Simulation summary

When TiIn3O6 (R3) is calculated with DFT (LDA), the magnetization M is 0.0 μB/atom.